First-principles data

Compound & Space group & Case & Method & Remark & Surface formation energy [J/m^2] \\
\hline
Rh4NiZn & C2/m & (010) surface plane, 15.7 Å film & HSE06 & doubtful: it includes the strain energy of another functional's geometry & 2.48 \\